OFR2 run on LaScRu2O6 (R3) finished: computed band gap = 0.00 eV
HSE06+D3(BJ) run on TiCl2 (R3m) finished: computed band gap = 1.30 eV
r2SCAN run on ZrIr2Si(001) surface (Cmcm), film 6.9 angstroms in thickness finished: computed band gap = 0.00 eV
HISS run on Ti2RuCoSi2 (Pmn21), (010) surface, 12.2 Å film finished: computed band gap = 0.00 eV
HSE06 run on SnGeSSe (Pmmn), (100) surface, 4.0 Å film finished: computed band gap = 1.67 eV
HSE06 run on SrMg5S6 (C2/m) finished: computed band gap = 4.13 eV
HSE06 run on Ba2AuO2I(11-20) surface (R-3m), film 8.7 angstroms in thickness finished: computed band gap = 3.28 eV
HSE06 run on La4NiPt5Mn2Si8 (Fmm2) finished: computed band gap = 0.00 eV
HSE12s run on SrMgZn2Ge2(11-20) surface (P-3m1), film 8.6 angstroms in thickness finished: computed band gap = 0.25 eV
HSE06 run on Cd4HgO5 (I4/m), (001) surface, 9.4 Å film (remark: doubtful) finished: computed band gap = 0.53 eV
HSE06 run on Mg4YAg (Pmma) finished: computed band gap = 0.00 eV
HSE06 run on ordered Zr0.5Ti0.5FeIrGa (P-4m2) finished: computed band gap = 1.30 eV